First-principles data

| Compound | Space group | Theory | Result |
|---|---|---|---|
| La2MgSi2 | P4/mbm | DFT (r2SCAN) | absolute value of eQV_zz/h at the magnesium nucleus 0.536 MHz; highest zero-field quadrupole resonance frequency of the Mg nuclei 0.161 MHz; main component V_zz of the EFG tensor at Si -3.07 ×10²¹ V/m²; η_Q(Si) 0.46 |
| UBN | Cmcm | DFT (r2SCAN) | absolute value of eQV_zz/h at the nitrogen nucleus 0.460 MHz; highest zero-field quadrupole resonance frequency of the N nuclei 0.377 MHz |
| Sc2IrGa | P4/mmm | DFT (r2SCAN) | absolute value of eQV_zz/h at the gallium nucleus 4.27 MHz; highest zero-field quadrupole resonance frequency of the Ga nuclei 2.14 MHz |
| trigonal Cs3KMg2F9 (cesium potassium magnesium fluoride) | P-3m1 | DFT (r2SCAN) | absolute value of eQV_zz/h at the magnesium nucleus 0.896 MHz; highest zero-field quadrupole resonance frequency of the Mg nuclei 0.269 MHz |
| tetragonal Cs2KMg2I7 (cesium potassium magnesium iodide) | I4/mmm | r²SCAN+rVV10 | absolute value of eQV_zz/h at the potassium nucleus 0.159 MHz; highest zero-field quadrupole resonance frequency of the K nuclei 0.079 MHz; main component V_zz of the EFG tensor at Mg -0.32 ×10²¹ V/m²; η_Q(Mg) 0.00; absolute value of eQV_zz/h at the magnesium nucleus 1.56 MHz; highest zero-field quadrupole resonance frequency of the Mg nuclei 0.467 MHz |
| orthorhombic Ni14CuAs (nickel copper arsenide) | Amm2 | DFT (r2SCAN) | absolute value of eQV_zz/h at the arsenic nucleus 18.7 MHz; highest zero-field quadrupole resonance frequency of the As nuclei 9.40 MHz |
| hexagonal Mg-Pd-Cu-In compound Mg3Pd2CuIn3 | P-62m | DFT (r2SCAN) | absolute value of eQV_zz/h at the palladium nucleus 13.0 MHz; highest zero-field quadrupole resonance frequency of the Pd nuclei 3.91 MHz; main component V_zz of the EFG tensor at Cu 2.29 ×10²¹ V/m²; η_Q(Cu) 0.00; absolute value of eQV_zz/h at the copper nucleus 12.2 MHz; highest zero-field quadrupole resonance frequency of the Cu nuclei 6.09 MHz |
| rhombohedral Ca-In-Ga compound Ca4InGa2 | R-3m | DFT (r2SCAN) | absolute value of eQV_zz/h at the gallium nucleus 0.997 MHz; highest zero-field quadrupole resonance frequency of the Ga nuclei 0.498 MHz |